Computed values

DFT (LDA) gives SrHfBi2Sb4 (space group P4/mmm) (remark: doubtful: the cell and its end members may not have kept one structure) an enthalpy of mixing ΔH_mix from the P4/mmm end members SrHfBi6 and SrHfSb6 of -20.63 meV/atom.